Al2 Mg3 S6 in No. 146 | PET-OMAD-S (machine-learned potential) | volume 22.7 Å³/atom
Ta3Cr2Rh in P4/mmm, on the lattice of Ta3Mo2Rh | MS-PBEl | N(E) within ~0.2 eV of E_F 0.675 states/eV per atom